First-principles data

Task: estimate the LC-ωPBE result for a Si dangling bond (backed by two Si and one O) near the interface of Al-doped HfO2/SiO2 on Si(001) (0.4 Å into the Si from interface 4, the lower (001) face of Si against SiO2, total charge 0, reaction: Si• + H2 → Si-H + H) (remark: one path at one site in one model; the released atom ends up bonded, not free; an end point may not be fully relaxed; the same calculation in HSE06 missed its lab check).
Answer: apparent reaction barrier measured from the isolated neutral dangling bond and gaseous H2 0.97 eV and energy of the reaction-path end point relative to the neutral dangling bond and H2 at infinite separation 0.00 eV